First-principles data

WO₃(001) (monoclinic, clean surface), ordered monolayer of the amine C6H7N (R-NH2 → RNH2*, R = phenyl), coverage 3.69 molecules nm⁻², 2 per surface cell by rev-vdW-DF2 -> average number of molecule–surface bonds 1 per molecule, mean N_ads–W_surf bond length 2.42 Å
Na2In in C2221, r2SCAN structure, axes a < c < b by r²SCAN + spin-orbit coupling + Boltzmann transport with a constant mean free path (remark: the same calculation in r2SCAN missed its lab check; its Fermi surface is small, so slight doping could change this greatly) -> apparent charge-carrier density from the modulus of the mean Hall constant at 295 K 0.0296 ×10²² cm⁻³, carrier Hall mobility normalised to a mean free path of 1 nm at 295 K 6.89 cm2/V·s
OH adsorbed on bare MgO(100), coverage 0.71 per nm², intact by HSE06-D3//r²SCAN+rVV10 (remark: not checked against measurements) -> adsorption energy (negative if bound) -0.93 eV
Pt₅CdP in P4/mmm, r2SCAN lattice parameters and atomic positions by DFT-PBEsol -> ρλ along the a axis at constant λ 15.5 ×10⁻¹⁶ Ω m², c-axis ρ₀λ figure of merit in the constant-mean-free-path approximation 14.8 ×10⁻¹⁶ Ω m², ρ×λ figure of merit (constant mean free path, from the isotropic average of the conductivity tensor) 15.3 ×10⁻¹⁶ Ω m²
CaCo₂Si₂ in I4/mmm, single-crystalline, (111) top surface, in-plane current with I ⟂ [1-10], specularity parameter p = 0 at all surfaces by r²SCAN + a Boltzmann size-effect model (remark: not checked against measurements; its bulk resistivity comes from a calculation that missed its lab check) -> electrical resistivity at T = 295 K for a square cross-section interconnect line with 5 nm width 31.7 micro-ohm cm, electrical resistivity at T = 295 K for a square cross-section interconnect line with 10 nm width 20.0 micro-ohm cm, electrical resistivity at T = 295 K for a square cross-section interconnect line with 20 nm width 14.1 micro-ohm cm
half-monolayer (2×1) phase of O in triply coordinated sites on Mo(110), O atom (bonded to C, and to 2 Mo of the surface) of intact adsorbed CoCp(CO)2, surface coverage 0.89 nm⁻² by r²SCAN+rVV10 -> internuclear distance of the oxygen-carbon bond 1.31 Å, distance from O to the nearest surface Mo atom 2.15 Å, longest adsorbate–surface O–Mo bond 2.28 Å, height along the surface normal, measured from the adsorbate-free slab's topmost heavy atom 0.6 Å
diamond cubic Si in Fd-3m, Ge_Si-N_Si, defect charge 0, electron spin 1/2, point symmetry close to C_3v by PBEsol on HSE06 geometries (remark: sensitive to the k-mesh) -> sum of Ge atomic spin populations 0.36 electrons, sum of N atomic spin populations 0.06 electrons, sum of Si atomic spin populations 0.57 electrons
gaseous TiH2F, name: fluorodihydridotitanium by binary-encounter-Bethe (BEB) theory on Hartree-Fock orbitals with an ωB97M-V threshold (remark: not checked against measurements; Hartree-Fock's electronic state may differ from DFT's; an electronic state is unsure) -> maximum of the total ionization cross section σ_ion(E) for electron collisions 5.30 Å², incident electron energy at maximum ionization cross section 82 eV
native oxide of molybdenum, modeled as amorphous MoO₃ with 4.1 OH per nm², reaction Mo(cht)(CO)3 → Mo(cht)(CO)2* + CO (Mo(cht)(CO)3 = tricarbonyl(cycloheptatriene)molybdenum), 1.46 nm² surface unit cell by optB88-vdW//r²SCAN+rVV10 (remark: r2SCAN+rVV10 missed its lab check on barriers; an electron probably moves on adsorption; from a constrained structure, not a true saddle; one patch of a glass that a learned potential made) -> ΔE‡ (from the adsorbed state) 0.31 eV
single Au adatom on a free-standing pristine 1T-PtSe₂ monolayer by HSE06+rVV10 on r²SCAN+rVV10 geometries (remark: not checked against measurements) -> Eb for penetration through the sheet, from the landing site 2.46 eV
the gas-phase ion-pair formation e⁻ + InH(NMe3) → InH⁻ + NMe3⁺ + e⁻ by CCSD(T)//ωB97X-D3(BJ) (remark: not checked against measurements) -> thermochemical onset at 0 K 8.08 eV
a-HfO₂ with an OH site density of 6.7 sites/nm², (cyclopentadienyl)tris(dimethylamido)hafnium adsorbed on a full inhibitor layer of hexafluoroacetylacetone (enol) (bound by Hhfac + OH* → C5HO2F6* + H2O; 2.5 per nm²), 1.19 nm² periodic slab, gas held at 10 Pa by transition-state theory on optB88-vdW//r²SCAN+rVV10 (remark: not checked against measurements; one patch of a glass that a learned potential made; with estimated vibrations) -> base-10 logarithm of the equilibrium fractional coverage of the intact adsorbate at 250 °C, without reactions -6.6
amorphous InGaZnO₄ generated with a cooling rate of 270 K/ps, Zn atom (bonded to 4 O at 1.92 to 2.07 Å), pristine, quenched model 8 by r²SCAN with semicore states (remark: such values missed their lab check; a learned potential made the glass; the sign means little, as η is near 1) -> ⁶⁷Zn quadrupole coupling constant (C_Q) 21.4 MHz
amorphous 2:1:1 indium-gallium-zinc oxide, Zn atom (bonded to 4 O at 1.92 to 2.11 Å), pristine, quenched model 7 by r²SCAN with semicore states (remark: such values missed their lab check; a learned potential made the glass) -> ⁶⁷Zn quadrupole coupling constant (C_Q) 22.8 MHz
a-Al₂O₃ with an OH site density of 7.2 sites/nm², (cyclopentadienyl)trimethoxohafnium adsorbed, 1.11 nm² surface unit cell by transition-state theory on r²SCAN+rVV10 (remark: not checked against measurements; one patch of a glass that a learned potential made; the slab has a lower form) -> Arrhenius activation energy for molecular desorption (250 °C) 1.91 eV, log10 A (s⁻¹), molecular desorption, 250 °C 22.8, log10(k_des/s⁻¹) for molecular desorption at 150 °C 0.0, log10(k_des/s⁻¹) for molecular desorption at 250 °C 4.4, log10(k_des/s⁻¹) for molecular desorption at 350 °C 7.3, log10(k_des/s⁻¹) for molecular desorption at 450 °C 9.4
α-cristobalite SiO₂(101) surface with 4.9 single silanol groups per nm², surface O atom (bonded to H and Si, and to Mo of the adsorbate; donating an H bond to O; 0.3 Å below the adsorbate-free surface's top heavy atom) beside intact adsorbed MoOCl4, surface coverage 0.61 nm⁻² by r²SCAN ΔSCF on r²SCAN+rVV10 geometries (remark: its lab check passed, but had no case like this) -> O 1s core ionization energy (relative to the vacuum level of the surface with no adsorbate, calibrated using one experimental peak) 538.71 eV, ΔEB(O 1s) relative to the substrate line 0.74 eV, O 1s BE shift from the substrate line (initial-state part only) 0.73 eV, final-state term of ΔEB(O 1s) relative to the substrate peak 0.01 eV
isolated neutral Ti–Ru atom pair, lowest electronic state found, head-on collision, vs. center-of-mass energy by scalar-relativistic PBE0 (remark: not checked against measurements) -> closest-approach distance at 1000 eV 0.587 Å, closest-approach distance at 3000 eV 0.4042 Å
a vacancy of Pb at the head-to-tail 90° domain wall on (101) in tetragonal PbTiO3, charge -2, defect at (0, 0, 0) of the non-polar parent's cell, one defect per 89 Å² of wall by PBEsol on r²SCAN+rVV10 geometries (remark: not checked against measurements; the periodic cell distorts the wall's potential step; uncorrected for its images' field, which can attract the wall; a lower bound) -> ΔE_barrier for the DW to pass the defect, overall, easier direction 0.151 eV, overall migration barrier of the domain wall past the defect in the harder direction 0.229 eV
bimolecular gas-phase abstraction step CH₃ + SiH₃N(CH₃)₂ → CH₄ + SiH₂N(CH₃)₂ by transition-state theory with Eckart tunneling on PW6B95-D3(BJ)//ωB97X-D3(BJ) -> log₁₀ of the rate coefficient in cm³ molecule⁻¹ s⁻¹ at 100 °C in the high-pressure limit -15.0, log₁₀ of the rate coefficient in cm³ molecule⁻¹ s⁻¹ at 200 °C in the high-pressure limit -14.5, log₁₀ of the rate coefficient in cm³ molecule⁻¹ s⁻¹ at 300 °C in the high-pressure limit -14.1, log₁₀ of the rate coefficient in cm³ molecule⁻¹ s⁻¹ at 400 °C in the high-pressure limit -13.8
Al₃Nb in I4/mmm, Ru_Al, Al sublattice 4d, Strukturbericht D0_22 by LAK + defect scattering theory (remark: not checked against measurements; only the initial slope, as a whole at.% may add far less; may not be converged with the cell's size) -> direction-averaged residual resistivity per atomic percent in the dilute limit 388 μΩ cm per at.%
clean Co(0001), surface Co atom (bonded to H and 9 Co; level with the adsorbate-free surface's top heavy atom; one of 3 alike) beside adsorbed atomic H, surface coverage 1.19 nm⁻² by PBEsol ΔSCF on r²SCAN+rVV10 geometries (remark: its calibration, in a metal, may not carry over; about the mean of a spin-split line) -> Co 2p3/2 XPS peak position on a Fermi-referenced binding-energy scale calibrated with one measured line 778.19 eV
interstitial carbon near the interfaces of SiO₂ on the polar basal faces of 4H-SiC, 6.1 Å into the 4H-SiC from interface 2, the C face, (000-1), of 4H-SiC against SiO2, bonded to 1 C + 2 Si at charge +2, bonded to 4 Si at charge -2 by DFT-HSE06 (remark: one site in one model; a lower state of another sort isn't counted; the defect moves or rebonds away from this site; this method missed its lab check; includes rebonding) -> vertical (-1 → -2) level relative to the valence band maximum of 4H-SiC 3.64 eV, reorganization energy in the final charge state, q = -1 → -2 0.95 eV, vertical (-2 → -1) level relative to the valence band maximum of 4H-SiC 2.15 eV, reorganization energy in the final charge state, q = -2 → -1 0.54 eV, ΔQ (-1/-2) 12.7 amu^½ Å
single adatom of Cu on a one-layer-thick WSe₂ sheet by HSE06//r²SCAN+rVV10 (remark: the same calculation in r2SCAN+rVV10 missed its lab check on barriers) -> hopping barrier along the easiest diffusion direction 0.089 eV
V_O defect in the interface region of a-HfO₂ on a-In₃GaZn₂O₈, 2.9 Å into the amorphous In3GaZn2O8 from interface 1, total charge +1, reaction: H in the O vacancy → the vacancy + H on a nearby anion by r²SCAN + transition-state theory with a kT/h prefactor (remark: one path at one site in one model; not checked against measurements) -> lg(kf/s⁻¹), ZPE-corrected, at 125 °C -1.4, lg(kf/s⁻¹), ZPE-corrected, at 400 °C 4.7